Relaxed structures from a DFT study of Mo substituting for W at the (114)[1-10] symmetric tilt grain boundary in C11b WSi2

They can include metastable forms and reference structures, such as a clean host or a free molecule. Learned potentials proposed many of the starting structures, and made any amorphous part.

A periodic cell (MoSi96W47), relaxed in r2SCAN with the first 24 atoms held:
144
Lattice="6.8128 -5.9878 0 6.8128 5.9878 0 0 0 24.0096" pbc="T T T"
Si 7.663 -3.423 0.211
Si 5.392 2.565 0.211
Si 9.934 2.565 0.211
W 2.41 -1.005 0.593
W 6.952 -1.005 0.593
W 11.494 -1.005 0.593
Si 2.732 1.498 1.086
Si 7.274 1.498 1.086
Si 11.815 1.498 1.086
Si 4.811 -1.777 1.706
Si 9.353 -1.777 1.706
Si 7.082 4.211 1.706
Si 1.899 0.114 22.129
Si 6.441 0.114 22.129
Si 10.982 0.114 22.129
Si 6.487 -2.533 22.416
Si 4.215 3.455 22.416
Si 8.757 3.455 22.416
W 6.388 -5.093 22.952
W 4.117 0.895 22.952
W 8.659 0.895 22.952
Si 4.546 -1.522 23.356
Si 9.088 -1.522 23.356
Si 6.817 4.466 23.356
W 7.205 -5.238 2.114
W 4.935 0.75 2.114
W 9.476 0.75 2.114
Si 7.106 -2.681 2.596
Si 4.835 3.306 2.596
Si 9.377 3.307 2.596
Si 2.619 -0.097 3.076
Si 7.161 -0.097 3.076
Si 11.703 -0.097 3.076
W 4.87 -3.522 3.569
W 9.412 -3.522 3.569
W 7.141 2.466 3.569
Si 4.884 -0.936 4.102
Si 9.426 -0.936 4.102
Si 7.155 5.052 4.102
Si 7.145 -4.372 4.55
Si 4.874 1.615 4.55
Si 9.416 1.615 4.55
W 2.614 -1.804 5.062
W 7.156 -1.804 5.061
W 4.885 4.184 5.061
Si 2.608 0.758 5.564
Si 7.15 0.759 5.565
Si 11.692 0.759 5.564
Si 4.881 -2.655 6.043
Si 9.423 -2.656 6.042
Si 7.152 3.332 6.043
W 0.34 -0.081 6.532
W 4.881 -0.081 6.532
W 9.424 -0.081 6.53
Si 7.152 -3.496 7.06
Si 4.881 2.491 7.06
Si 9.423 2.491 7.061
Si 2.607 -0.922 7.543
Si 7.149 -0.921 7.543
Si 11.691 -0.922 7.541
W 2.612 1.629 8.028
W 7.154 1.629 8.03
W 11.695 1.629 8.028
Si 4.867 -1.766 8.518
Si 9.41 -1.765 8.516
Si 7.138 4.222 8.519
Si 7.168 -5.22 8.978
Si 4.898 0.767 8.979
Si 9.439 0.767 8.978
W 7.116 -2.643 9.494
W 4.846 3.345 9.494
W 9.386 3.344 9.498
Si 2.633 -0.118 10.121
Si 7.177 -0.118 10.13
Si 11.721 -0.116 10.119
Si 4.864 -3.458 10.412
Si 9.405 -3.458 10.41
Si 7.134 2.531 10.415
W 4.952 -0.897 10.948
W 9.503 -0.901 10.94
W 7.225 5.094 10.949
Si 4.538 1.525 11.349
Si 6.814 -4.458 11.353
Si 9.074 1.513 11.357
Si 3.688 -2.576 12.22
Si 8.243 -2.567 12.225
Si 5.961 3.422 12.224
W 2.139 1 12.594
W 6.665 1.008 12.603
W 11.223 0.997 12.593
Si 1.811 -1.504 13.089
Si 6.357 -1.499 13.085
Si 10.889 -1.506 13.091
Si 6.548 -4.213 13.71
Si 4.278 1.776 13.711
Si 8.812 1.768 13.717
W 4.151 -0.753 14.118
Mo 8.697 -0.754 14.124
W 6.422 5.236 14.12
Si 4.25 -3.31 14.601
Si 8.794 -3.311 14.604
Si 6.521 2.679 14.604
Si 1.925 0.094 15.08
Si 6.471 0.092 15.078
Si 11.006 0.093 15.081
W 6.486 -2.469 15.573
W 4.213 3.519 15.577
W 8.756 3.52 15.575
Si 6.469 -5.054 16.107
Si 4.201 0.933 16.106
Si 8.742 0.934 16.107
Si 4.21 -1.618 16.554
Si 8.751 -1.617 16.552
Si 6.479 4.37 16.556
W 8.74 -4.187 17.067
W 6.47 1.801 17.067
W 11.011 1.802 17.066
Si 1.931 -0.761 17.569
Si 6.474 -0.761 17.568
Si 11.015 -0.761 17.569
Si 6.473 -3.334 18.047
Si 4.201 2.653 18.048
Si 8.743 2.653 18.047
W 4.2 0.078 18.537
W 8.742 0.079 18.536
W 13.283 0.079 18.537
Si 4.199 -2.494 19.064
Si 8.741 -2.493 19.064
Si 6.47 3.494 19.065
Si 1.931 0.919 19.547
Si 6.473 0.919 19.547
Si 11.015 0.92 19.547
W 1.925 -1.632 20.033
W 6.467 -1.632 20.033
W 11.009 -1.632 20.034
Si 6.483 -4.225 20.523
Si 4.212 1.763 20.523
Si 8.754 1.763 20.523
Si 4.18 -0.769 20.983
Si 8.722 -0.769 20.983
Si 6.451 5.219 20.983
W 4.234 -3.348 21.503
W 8.776 -3.348 21.502
W 6.505 2.64 21.503

A periodic cell (MoSi96W47), relaxed in r2SCAN with the first 24 atoms held:
144
Lattice="6.8128 -5.9878 0 6.8128 5.9878 0 0 0 24.0096" pbc="T T T"
Si 7.663 -3.423 0.211
Si 5.392 2.565 0.211
Si 9.934 2.565 0.211
W 2.41 -1.005 0.593
W 6.952 -1.005 0.593
W 11.494 -1.005 0.593
Si 2.732 1.498 1.086
Si 7.274 1.498 1.086
Si 11.815 1.498 1.086
Si 4.811 -1.777 1.706
Si 9.353 -1.777 1.706
Si 7.082 4.211 1.706
Si 1.899 0.114 22.129
Si 6.441 0.114 22.129
Si 10.982 0.114 22.129
Si 6.487 -2.533 22.416
Si 4.215 3.455 22.416
Si 8.757 3.455 22.416
W 6.388 -5.093 22.952
W 4.117 0.895 22.952
W 8.659 0.895 22.952
Si 4.546 -1.522 23.356
Si 9.088 -1.522 23.356
Si 6.817 4.466 23.356
W 7.206 -5.238 2.114
W 4.935 0.75 2.114
W 9.477 0.75 2.114
Si 7.106 -2.681 2.596
Si 4.835 3.307 2.596
Si 9.377 3.307 2.596
Si 2.619 -0.097 3.076
Si 7.161 -0.097 3.076
Si 11.703 -0.097 3.076
W 4.871 -3.521 3.569
W 9.413 -3.521 3.569
W 7.142 2.466 3.569
Si 4.884 -0.936 4.102
Si 9.427 -0.936 4.102
Si 7.155 5.052 4.103
Si 7.146 -4.371 4.552
Si 4.875 1.616 4.55
Si 9.417 1.616 4.55
W 2.615 -1.804 5.061
W 7.156 -1.803 5.061
W 4.885 4.184 5.061
Si 2.609 0.759 5.565
Si 7.152 0.759 5.565
Si 11.694 0.759 5.565
Si 4.882 -2.654 6.043
Si 9.423 -2.654 6.043
Si 7.153 3.334 6.043
W 0.341 -0.081 6.531
W 4.883 -0.08 6.532
W 9.424 -0.08 6.531
Si 7.153 -3.494 7.064
Si 4.882 2.493 7.06
Si 9.425 2.493 7.061
Si 2.609 -0.921 7.543
Si 7.15 -0.922 7.542
Si 11.691 -0.921 7.543
W 2.612 1.63 8.029
W 7.155 1.629 8.028
W 11.697 1.629 8.029
Si 4.873 -1.765 8.52
Si 9.407 -1.765 8.519
Si 7.14 4.224 8.519
Si 7.169 -5.218 8.979
Si 4.899 0.768 8.978
Si 9.44 0.767 8.977
Mo 7.118 -2.644 9.494
W 4.848 3.346 9.496
W 9.387 3.346 9.497
Si 2.635 -0.116 10.121
Si 7.178 -0.12 10.119
Si 11.719 -0.117 10.123
Si 4.872 -3.455 10.41
Si 9.403 -3.455 10.409
Si 7.135 2.529 10.41
W 4.956 -0.894 10.947
W 9.498 -0.896 10.948
W 7.229 5.091 10.948
Si 6.807 -4.465 11.353
Si 4.538 1.526 11.35
Si 9.081 1.524 11.35
Si 3.693 -2.572 12.218
Si 8.245 -2.571 12.23
Si 5.967 3.417 12.222
W 2.137 0.999 12.596
W 6.679 1 12.595
W 11.219 1 12.597
Si 1.812 -1.505 13.086
Si 6.356 -1.505 13.084
Si 10.896 -1.504 13.087
Si 6.546 -4.216 13.712
Si 4.277 1.773 13.71
Si 8.819 1.774 13.71
W 4.151 -0.755 14.119
W 8.692 -0.754 14.121
W 6.421 5.233 14.121
Si 4.25 -3.311 14.601
Si 8.792 -3.313 14.604
Si 6.521 2.676 14.602
Si 1.924 0.092 15.08
Si 6.465 0.092 15.08
Si 11.007 0.093 15.08
W 6.485 -2.47 15.574
W 4.213 3.517 15.574
W 8.755 3.518 15.574
Si 6.47 -5.056 16.107
Si 4.199 0.932 16.107
Si 8.741 0.932 16.107
Si 4.209 -1.62 16.555
Si 8.751 -1.62 16.555
Si 6.48 4.368 16.555
W 8.739 -4.188 17.067
W 6.468 1.8 17.066
W 11.01 1.8 17.066
Si 1.931 -0.763 17.569
Si 6.473 -0.763 17.569
Si 11.014 -0.763 17.569
Si 6.472 -3.336 18.047
Si 4.201 2.652 18.047
Si 8.742 2.652 18.047
W 4.199 0.078 18.537
W 8.741 0.078 18.537
W 13.283 0.078 18.537
Si 4.198 -2.495 19.065
Si 8.74 -2.495 19.065
Si 6.469 3.493 19.065
Si 1.931 0.918 19.547
Si 6.473 0.919 19.547
Si 11.015 0.919 19.547
W 1.925 -1.633 20.033
W 6.467 -1.633 20.033
W 11.009 -1.633 20.033
Si 6.482 -4.226 20.523
Si 4.211 1.762 20.523
Si 8.753 1.762 20.523
Si 4.18 -0.769 20.983
Si 8.722 -0.769 20.983
Si 6.451 5.218 20.983
W 4.234 -3.348 21.502
W 8.776 -3.348 21.502
W 6.505 2.639 21.502

A periodic cell (MoSi96W47), relaxed in r2SCAN with the first 24 atoms held:
144
Lattice="6.8128 -5.9878 0 6.8128 5.9878 0 0 0 24.0096" pbc="T T T"
Si 7.663 -3.423 0.211
Si 5.392 2.565 0.211
Si 9.934 2.565 0.211
W 2.41 -1.005 0.593
W 6.952 -1.005 0.593
W 11.494 -1.005 0.593
Si 2.732 1.498 1.086
Si 7.274 1.498 1.086
Si 11.815 1.498 1.086
Si 4.811 -1.777 1.706
Si 9.353 -1.777 1.706
Si 7.082 4.211 1.706
Si 1.899 0.114 22.129
Si 6.441 0.114 22.129
Si 10.982 0.114 22.129
Si 6.487 -2.533 22.416
Si 4.215 3.455 22.416
Si 8.757 3.455 22.416
W 6.388 -5.093 22.952
W 4.117 0.895 22.952
W 8.659 0.895 22.952
Si 4.546 -1.522 23.356
Si 9.088 -1.522 23.356
Si 6.817 4.466 23.356
W 7.206 -5.238 2.114
W 4.935 0.75 2.114
W 9.477 0.75 2.114
Si 7.106 -2.681 2.596
Si 4.835 3.307 2.596
Si 9.377 3.307 2.596
Si 2.619 -0.097 3.076
Si 7.161 -0.097 3.076
Si 11.703 -0.097 3.076
W 4.87 -3.522 3.57
W 9.412 -3.522 3.57
W 7.141 2.466 3.57
Si 4.884 -0.936 4.102
Si 9.426 -0.936 4.102
Si 7.155 5.052 4.102
Si 7.146 -4.372 4.55
Si 4.875 1.616 4.55
Si 9.417 1.615 4.55
W 2.614 -1.804 5.062
W 7.156 -1.804 5.062
W 4.885 4.184 5.062
Si 2.609 0.759 5.565
Si 7.151 0.759 5.565
Si 11.693 0.759 5.565
Si 4.881 -2.655 6.043
Si 9.423 -2.655 6.043
Si 7.152 3.333 6.043
W 0.34 -0.081 6.532
W 4.882 -0.081 6.532
W 9.424 -0.081 6.532
Si 7.153 -3.496 7.06
Si 4.882 2.492 7.061
Si 9.424 2.492 7.06
Si 2.608 -0.921 7.543
Si 7.15 -0.922 7.542
Si 11.691 -0.922 7.543
W 2.612 1.629 8.03
W 7.154 1.629 8.029
W 11.696 1.629 8.029
Si 4.868 -1.765 8.518
Si 9.41 -1.766 8.519
Si 7.139 4.222 8.519
Si 7.169 -5.221 8.979
Si 4.898 0.767 8.978
Si 9.44 0.767 8.979
W 7.117 -2.642 9.496
W 4.846 3.345 9.497
W 9.388 3.345 9.496
Si 2.635 -0.117 10.124
Si 7.177 -0.117 10.12
Si 11.718 -0.117 10.123
Si 4.864 -3.457 10.412
Si 9.405 -3.456 10.414
Si 7.135 2.53 10.412
W 4.958 -0.896 10.947
W 9.496 -0.897 10.949
W 7.227 5.091 10.948
Si 6.81 -4.463 11.352
Si 4.538 1.524 11.352
Si 9.083 1.525 11.352
Si 3.696 -2.57 12.224
Si 8.236 -2.571 12.229
Si 5.966 3.416 12.224
W 2.135 1.001 12.597
W 6.681 0.999 12.593
W 11.221 1.001 12.595
Si 1.812 -1.505 13.088
Si 6.35 -1.504 13.088
Si 10.896 -1.504 13.087
Si 6.549 -4.213 13.712
Si 4.274 1.774 13.711
Si 8.821 1.775 13.711
W 4.152 -0.753 14.12
W 8.692 -0.753 14.12
W 6.422 5.235 14.119
Si 4.255 -3.309 14.603
Si 8.792 -3.311 14.605
Si 6.522 2.675 14.603
Si 1.923 0.093 15.081
Si 6.466 0.089 15.082
Si 11.008 0.093 15.08
Mo 6.484 -2.47 15.574
W 4.215 3.518 15.574
W 8.755 3.518 15.574
Si 6.47 -5.053 16.106
Si 4.2 0.932 16.107
Si 8.741 0.933 16.107
Si 4.213 -1.619 16.554
Si 8.747 -1.619 16.554
Si 6.481 4.37 16.554
W 8.739 -4.186 17.066
W 6.469 1.8 17.067
W 11.011 1.802 17.065
Si 1.932 -0.762 17.569
Si 6.473 -0.762 17.569
Si 11.014 -0.762 17.568
Si 6.472 -3.333 18.044
Si 4.201 2.653 18.047
Si 8.744 2.653 18.047
W 4.2 0.079 18.537
W 8.741 0.079 18.537
W 13.283 0.078 18.537
Si 4.199 -2.493 19.064
Si 8.74 -2.493 19.064
Si 6.47 3.494 19.064
Si 1.93 0.919 19.547
Si 6.473 0.919 19.547
Si 11.016 0.919 19.546
W 1.925 -1.632 20.033
W 6.467 -1.632 20.033
W 11.009 -1.632 20.033
Si 6.482 -4.224 20.521
Si 4.211 1.763 20.523
Si 8.753 1.763 20.522
Si 4.18 -0.769 20.983
Si 8.722 -0.769 20.983
Si 6.451 5.219 20.983
W 4.234 -3.348 21.503
W 8.776 -3.348 21.503
W 6.505 2.64 21.502

A periodic cell (MoSi96W47), relaxed in r2SCAN with the first 24 atoms held:
144
Lattice="6.8128 -5.9878 0 6.8128 5.9878 0 0 0 24.0096" pbc="T T T"
Si 7.663 -3.423 0.211
Si 5.392 2.565 0.211
Si 9.934 2.565 0.211
W 2.41 -1.005 0.593
W 6.952 -1.005 0.593
W 11.494 -1.005 0.593
Si 2.732 1.498 1.086
Si 7.274 1.498 1.086
Si 11.815 1.498 1.086
Si 4.811 -1.777 1.706
Si 9.353 -1.777 1.706
Si 7.082 4.211 1.706
Si 1.899 0.114 22.129
Si 6.441 0.114 22.129
Si 10.982 0.114 22.129
Si 6.487 -2.533 22.416
Si 4.215 3.455 22.416
Si 8.757 3.455 22.416
W 6.388 -5.093 22.952
W 4.117 0.895 22.952
W 8.659 0.895 22.952
Si 4.546 -1.522 23.356
Si 9.088 -1.522 23.356
Si 6.817 4.466 23.356
W 7.204 -5.238 2.114
W 4.934 0.75 2.114
W 9.475 0.75 2.114
Si 7.105 -2.681 2.596
Si 4.834 3.307 2.596
Si 9.376 3.307 2.596
Si 2.618 -0.097 3.076
Si 7.159 -0.097 3.076
Si 11.701 -0.097 3.076
W 4.869 -3.521 3.57
W 9.411 -3.521 3.57
W 7.14 2.466 3.57
Si 4.882 -0.936 4.103
Si 9.424 -0.936 4.102
Si 7.153 5.052 4.102
Si 7.143 -4.372 4.55
Si 4.873 1.616 4.551
Si 9.414 1.616 4.55
W 2.612 -1.804 5.061
W 7.153 -1.803 5.061
W 4.883 4.184 5.061
Si 2.606 0.76 5.564
Si 7.148 0.759 5.564
Si 11.69 0.76 5.565
Si 4.878 -2.654 6.044
Si 9.42 -2.654 6.043
Si 7.149 3.334 6.043
W 0.337 -0.08 6.531
W 4.879 -0.08 6.533
W 9.421 -0.08 6.532
Si 7.148 -3.495 7.06
Si 4.878 2.493 7.061
Si 9.421 2.492 7.061
Si 2.605 -0.92 7.541
Si 7.145 -0.921 7.542
Si 11.688 -0.92 7.543
W 2.608 1.631 8.028
W 7.148 1.629 8.029
W 11.691 1.628 8.028
Si 4.866 -1.763 8.523
Si 9.407 -1.764 8.52
Si 7.137 4.224 8.519
Si 7.165 -5.22 8.978
Si 4.89 0.767 8.979
Si 9.431 0.768 8.979
W 7.115 -2.642 9.495
W 4.843 3.348 9.497
W 9.386 3.346 9.493
Si 2.631 -0.115 10.115
Si 7.162 -0.118 10.118
Si 11.711 -0.117 10.122
Si 4.861 -3.456 10.409
Si 9.406 -3.455 10.414
Si 7.134 2.531 10.41
Mo 4.942 -0.896 10.944
W 7.222 5.094 10.948
W 9.485 -0.891 10.952
Si 4.547 1.518 11.348
Si 6.812 -4.46 11.352
Si 9.087 1.534 11.351
Si 3.705 -2.571 12.227
Si 8.231 -2.573 12.226
Si 5.966 3.414 12.223
W 2.148 0.998 12.588
W 6.697 0.999 12.585
W 11.229 0.998 12.592
Si 1.817 -1.504 13.082
Si 6.352 -1.5 13.084
Si 10.897 -1.506 13.085
Si 6.551 -4.213 13.711
Si 4.283 1.77 13.708
Si 8.825 1.774 13.711
W 4.154 -0.757 14.126
W 8.699 -0.754 14.123
W 6.426 5.233 14.119
Si 4.256 -3.313 14.604
Si 8.798 -3.312 14.601
Si 6.527 2.676 14.599
Si 1.926 0.092 15.078
Si 6.47 0.092 15.078
Si 11.011 0.091 15.079
W 6.49 -2.471 15.575
W 4.218 3.516 15.573
W 8.759 3.517 15.573
Si 6.473 -5.056 16.107
Si 4.202 0.932 16.107
Si 8.744 0.931 16.107
Si 4.212 -1.619 16.556
Si 8.755 -1.62 16.556
Si 6.484 4.367 16.555
W 8.742 -4.188 17.066
W 6.472 1.8 17.065
W 11.013 1.8 17.066
Si 1.934 -0.763 17.569
Si 6.476 -0.763 17.569
Si 11.018 -0.763 17.569
Si 6.474 -3.336 18.047
Si 4.204 2.651 18.047
Si 8.745 2.652 18.047
W 4.202 0.077 18.537
W 8.744 0.077 18.537
W 13.285 0.077 18.537
Si 4.2 -2.495 19.065
Si 8.742 -2.495 19.064
Si 6.471 3.493 19.064
Si 1.933 0.918 19.547
Si 6.475 0.918 19.547
Si 11.017 0.918 19.547
W 1.926 -1.633 20.033
W 6.468 -1.633 20.033
W 11.01 -1.633 20.033
Si 6.483 -4.226 20.523
Si 4.213 1.762 20.523
Si 8.754 1.762 20.523
Si 4.181 -0.769 20.983
Si 8.723 -0.769 20.983
Si 6.452 5.218 20.983
W 4.235 -3.348 21.502
W 8.777 -3.348 21.502
W 6.505 2.639 21.502

A periodic cell (MoSi96W47), relaxed in r2SCAN with the first 24 atoms held:
144
Lattice="6.8128 -5.9878 0 6.8128 5.9878 0 0 0 24.0096" pbc="T T T"
Si 7.663 -3.423 0.211
Si 5.392 2.565 0.211
Si 9.934 2.565 0.211
W 2.41 -1.005 0.593
W 6.952 -1.005 0.593
W 11.494 -1.005 0.593
Si 2.732 1.498 1.086
Si 7.274 1.498 1.086
Si 11.815 1.498 1.086
Si 4.811 -1.777 1.706
Si 9.353 -1.777 1.706
Si 7.082 4.211 1.706
Si 1.899 0.114 22.129
Si 6.441 0.114 22.129
Si 10.982 0.114 22.129
Si 6.487 -2.533 22.416
Si 4.215 3.455 22.416
Si 8.757 3.455 22.416
W 6.388 -5.093 22.952
W 4.117 0.895 22.952
W 8.659 0.895 22.952
Si 4.546 -1.522 23.356
Si 9.088 -1.522 23.356
Si 6.817 4.466 23.356
W 7.205 -5.238 2.114
W 4.935 0.75 2.114
W 9.477 0.75 2.114
Si 7.106 -2.681 2.596
Si 4.835 3.306 2.596
Si 9.377 3.307 2.596
Si 2.619 -0.097 3.076
Si 7.161 -0.097 3.076
Si 11.703 -0.097 3.076
W 4.871 -3.522 3.569
W 9.412 -3.522 3.569
W 7.142 2.466 3.569
Si 4.884 -0.936 4.102
Si 9.426 -0.936 4.102
Si 7.155 5.051 4.102
Si 7.146 -4.373 4.55
Si 4.875 1.615 4.55
Si 9.417 1.615 4.55
W 2.614 -1.804 5.061
W 7.156 -1.804 5.061
W 4.885 4.183 5.061
Si 2.609 0.758 5.565
Si 7.151 0.759 5.564
Si 11.693 0.758 5.565
Si 4.881 -2.655 6.043
Si 9.423 -2.656 6.043
Si 7.152 3.332 6.043
W 0.34 -0.081 6.532
W 4.883 -0.081 6.531
W 9.424 -0.081 6.531
Si 7.153 -3.497 7.06
Si 4.882 2.49 7.06
Si 9.424 2.492 7.06
Si 2.608 -0.921 7.545
Si 7.15 -0.922 7.541
Si 11.691 -0.923 7.542
W 2.612 1.628 8.03
W 7.155 1.629 8.028
W 11.695 1.629 8.028
Si 4.869 -1.766 8.518
Si 9.411 -1.766 8.519
Si 7.139 4.221 8.519
Si 7.169 -5.221 8.979
Si 4.898 0.765 8.978
Si 9.439 0.767 8.978
W 7.118 -2.642 9.493
W 4.846 3.343 9.496
W 9.389 3.344 9.496
Si 2.632 -0.119 10.132
Si 7.179 -0.116 10.12
Si 11.715 -0.118 10.116
Si 4.868 -3.459 10.414
Si 9.407 -3.456 10.413
Si 7.137 2.529 10.412
W 4.963 -0.9 10.944
W 9.497 -0.897 10.949
W 7.214 5.09 10.947
Si 6.823 -4.462 11.349
Si 4.531 1.514 11.354
Si 9.087 1.526 11.353
Si 3.7 -2.568 12.228
Si 8.236 -2.571 12.227
Si 5.956 3.409 12.219
Mo 2.124 1.013 12.608
W 6.682 0.996 12.593
W 11.232 0.996 12.589
Si 1.814 -1.494 13.081
Si 6.355 -1.505 13.088
Si 10.894 -1.506 13.089
Si 6.555 -4.211 13.71
Si 4.263 1.771 13.715
Si 8.818 1.779 13.708
W 4.158 -0.755 14.122
W 8.692 -0.751 14.12
W 6.421 5.234 14.119
Si 4.253 -3.312 14.601
Si 8.791 -3.308 14.604
Si 6.519 2.677 14.599
Si 1.927 0.094 15.076
Si 6.466 0.094 15.08
Si 11.009 0.095 15.079
W 6.485 -2.47 15.577
W 4.214 3.52 15.575
W 8.756 3.517 15.573
Si 6.472 -5.055 16.106
Si 4.2 0.933 16.107
Si 8.742 0.934 16.106
Si 4.21 -1.618 16.554
Si 8.751 -1.618 16.555
Si 6.481 4.369 16.555
W 8.74 -4.186 17.067
W 6.469 1.802 17.066
W 11.011 1.802 17.066
Si 1.931 -0.761 17.567
Si 6.474 -0.761 17.57
Si 11.015 -0.761 17.569
Si 6.472 -3.335 18.048
Si 4.201 2.653 18.048
Si 8.743 2.653 18.047
W 4.2 0.078 18.537
W 8.742 0.079 18.537
W 13.284 0.079 18.537
Si 4.199 -2.494 19.065
Si 8.741 -2.494 19.065
Si 6.47 3.494 19.065
Si 1.931 0.919 19.547
Si 6.473 0.919 19.547
Si 11.015 0.919 19.547
W 1.925 -1.632 20.033
W 6.467 -1.632 20.034
W 11.009 -1.632 20.033
Si 6.482 -4.225 20.523
Si 4.212 1.763 20.523
Si 8.754 1.763 20.522
Si 4.18 -0.769 20.983
Si 8.722 -0.769 20.983
Si 6.451 5.219 20.983
W 4.234 -3.348 21.503
W 8.776 -3.348 21.503
W 6.505 2.64 21.503

A slab (MoSi96W47), relaxed in r2SCAN with the first 24 atoms held:
144
Lattice="6.8128 -5.9878 0 6.8128 5.9878 0 0 0 37.21" pbc="T T F"
Si 1.984 0.124 16.901
Si 6.526 0.124 16.901
Si 11.068 0.124 16.901
Si 6.538 -2.527 17.208
Si 4.267 3.461 17.208
Si 8.809 3.461 17.208
W 6.48 -5.102 17.763
W 4.209 0.886 17.763
W 8.751 0.886 17.763
Si 4.564 -1.54 18.155
Si 9.106 -1.54 18.155
Si 6.835 4.448 18.155
Si 7.688 -3.392 19.041
Si 5.416 2.596 19.041
Si 9.958 2.596 19.041
W 2.389 -0.975 19.374
W 6.931 -0.975 19.374
W 11.473 -0.975 19.374
Si 2.749 1.519 19.88
Si 7.291 1.519 19.88
Si 11.833 1.519 19.88
Si 4.812 -1.76 20.519
Si 9.355 -1.76 20.519
Si 7.083 4.228 20.519
Si 6.554 -5.511 6.496
Si 4.283 0.477 6.496
Si 8.825 0.476 6.496
W 2.011 0.802 7.521
W 6.553 0.802 7.52
W 11.095 0.802 7.52
Si 1.989 -1.67 7.926
Si 6.531 -1.67 7.926
Si 11.073 -1.669 7.926
Si 6.547 -4.018 8.267
Si 4.276 1.97 8.267
Si 8.818 1.97 8.267
W 4.269 -0.77 8.921
W 8.811 -0.77 8.921
W 6.54 5.218 8.921
Si 4.272 -3.314 9.293
Si 8.814 -3.314 9.293
Si 6.543 2.674 9.293
Si 1.999 0.069 9.886
Si 6.541 0.069 9.886
Si 11.083 0.069 9.886
W 6.542 -2.485 10.413
W 4.271 3.503 10.413
W 8.813 3.503 10.413
Si 6.541 -5.044 10.832
Si 4.271 0.944 10.832
Si 8.812 0.944 10.832
Si 4.271 -1.64 11.35
Si 8.812 -1.641 11.35
Si 6.542 4.347 11.35
W 8.813 -4.191 11.863
W 6.542 1.796 11.863
W 11.084 1.796 11.863
Si 2 -0.769 12.36
Si 6.542 -0.769 12.359
Si 11.083 -0.769 12.36
Si 6.542 -3.347 12.845
Si 4.271 2.641 12.845
Si 8.813 2.641 12.845
W 4.27 0.079 13.333
W 8.812 0.079 13.333
W 13.354 0.079 13.333
Si 4.269 -2.494 13.857
Si 8.811 -2.494 13.857
Si 6.54 3.494 13.857
Si 2.001 0.923 14.329
Si 6.543 0.923 14.329
Si 11.084 0.923 14.329
W 1.998 -1.629 14.84
W 6.54 -1.629 14.84
W 11.082 -1.629 14.84
Si 6.549 -4.224 15.323
Si 4.278 1.764 15.323
Si 8.82 1.764 15.323
Si 4.258 -0.766 15.773
Si 8.8 -0.766 15.773
Si 6.529 5.222 15.773
W 4.295 -3.345 16.298
W 8.837 -3.345 16.298
W 6.566 2.643 16.298
W 7.211 -5.22 20.922
W 4.939 0.768 20.923
W 9.481 0.768 20.922
Si 7.104 -2.661 21.408
Si 4.833 3.327 21.407
Si 9.375 3.327 21.408
Si 2.624 -0.078 21.88
Si 7.166 -0.078 21.88
Si 11.708 -0.077 21.881
W 4.871 -3.505 22.367
W 9.414 -3.505 22.367
W 7.142 2.483 22.366
Si 4.889 -0.916 22.923
Si 9.43 -0.915 22.922
Si 7.16 5.073 22.922
Si 7.147 -4.355 23.365
Si 4.877 1.633 23.365
Si 9.419 1.633 23.365
W 2.62 -1.788 23.859
W 7.162 -1.788 23.859
W 4.891 4.2 23.859
Si 2.612 0.77 24.374
Si 7.155 0.77 24.374
Si 11.696 0.772 24.376
Si 9.429 -2.641 24.848
Si 7.158 3.347 24.848
Si 4.887 -2.639 24.853
W 0.345 -0.067 25.352
W 4.886 -0.067 25.355
W 9.428 -0.068 25.352
Si 7.156 -3.502 25.863
Si 4.886 2.485 25.862
Si 9.43 2.485 25.863
Si 2.617 -0.918 26.385
Si 7.155 -0.917 26.385
Si 11.699 -0.916 26.383
W 2.617 1.642 26.793
W 7.16 1.642 26.793
W 11.701 1.641 26.795
Si 4.888 -1.788 27.345
Si 9.43 -1.796 27.325
Si 7.159 4.192 27.325
Si 7.156 -5.176 27.925
Si 4.886 0.815 27.924
Si 9.43 0.812 27.925
W 7.159 -2.636 28.289
W 4.888 3.355 28.288
W 9.43 3.352 28.289
Si 2.614 0.106 28.946
Si 7.16 0.105 28.945
Si 11.7 0.129 28.959
Si 4.89 -3.513 29.295
Si 9.433 -3.536 29.284
Si 7.157 2.451 29.283
W 9.44 -1.063 29.687
Mo 4.889 -1.038 29.703
W 7.151 4.925 29.687
Si 2.605 -1.421 30.694
Si 7.174 -1.421 30.694
Si 11.702 -1.384 30.716
